Calculations on the gas-phase reaction Fe(C2Me2)(CO)4 → Fe(CO)4 + butyne (C2Me2: 2-butyne, butyne: 2-butyne) with PBE0-D3(BJ) yield a reactant Fe-C distance to the leaving group of 2.084 Å, a total Wiberg-Mayer bond index to the leaving ligand of 0.71, an atoms-in-molecules (AIM) charge on the leaving ligand in the reactant of -0.10 e and a vertical electronic dissociation energy (unrelaxed fragments) of 212 kJ/mol.
Calculations on the gas-phase reaction Fe(C4H6)(CO)3 → Fe(C4H6)(CO)2 + CO (C4H6: butadiene) with PBE0-D3(BJ) yield a reactant Fe-C distance to the leaving group of 1.772 Å, a total Wiberg-Mayer bond index to the leaving ligand of 0.85, a relaxed bond stiffness (inverse compliance) of the bond being cleaved of 302 N/m, an atoms-in-molecules (AIM) charge on the leaving ligand in the reactant of -0.17 e and a vertical electronic dissociation energy (unrelaxed fragments) of 247 kJ/mol.
With PBE0-D3(BJ), we obtain for the gas-phase reaction Fe(CO)4(PMe3) → Fe(CO)3(PMe3) + CO a reactant Fe-C distance to the leaving group of 1.771 Å, a total Wiberg-Mayer bond index to the leaving ligand of 0.82, a relaxed bond stiffness (inverse compliance) of the bond being cleaved of 324 N/m, an atoms-in-molecules (AIM) charge on the leaving ligand in the reactant of -0.16 e and a vertical electronic dissociation energy (unrelaxed fragments) of 266 kJ/mol.